Calculated properties

O substituting for N (site 4 of 4) in TaNb2N3 in Imm2 (1 in 12) was studied in DFT (r2SCAN), where its substitutional energy equals -0.93 eV.

Within MACE-MPA-0 (machine-learned potential), Fe substituting for Cu in CuSbTe in Pnma, #62 (1 out of 8) is found to have a substitutional energy of 0.93 eV.

Within DFT (r2SCAN), Al substituting for Ge in FeGaGe in Fddd (1 in 12) (remark: doubtful) is found to have a substitutional energy of -0.54 eV.

Pt substituting for Ni in Ni4P4Ti5 in P-1, #2 (1 out of 8) was studied in hybrid DFT (HSE06), where its substitutional energy equals 0.08 eV.

Within OFR2, Si substituting for O in ilmenite-type cadmium metastannate (1 out of 24) (remark: doubtful: it includes the strain energy of another functional's geometry) is found to have a substitutional energy of 5.39 eV.

Al substituting for Zn in Pt3Ti2Zn2 in R-3m, #166 (1 out of 8) was studied in r²SCAN+rVV10+SOC, where its substitutional energy equals -0.52 eV.

S substituting for O (site 3 of 4) in O8Si3Ti in P3, #143 (1 out of 24) was studied in DFT (PBEsol), where its substitutional energy equals 3.37 eV.

Cu substituting for Cr in As2CaCrNi in I-4m2, #119 (1 out of 5) was studied in r²SCAN+rVV10 (remark: doubtful: it includes the strain energy of another functional's geometry), where its substitutional energy equals 0.71 eV.

Within PET-OMat-S (machine-learned potential), Rh substituting for Fe (next to 4 Fe and 4 Ge) in Fe2CoGe in F-43m (1 in 16) is found to have a substitutional energy of -0.21 eV.

Within PET-OMAD-S+D3(BJ) (machine-learned potential), Sn substituting for Te in wurtzite zinc telluride in P63mc, #186 (1 out of 18) is found to have a substitutional energy of 2.49 eV.

Within DFT (PBEsol), Sb substituting for Ti (3-fold site) in alpha-titanium aluminum carbide 312 (1 out of 24) is found to have a substitutional energy of 4.42 eV.

Ge substituting for In in BaHInSn in P3m1, #156 (1 out of 9) was studied in hybrid DFT (HSE06) (remark: doubtful), where its substitutional energy equals 1.00 eV.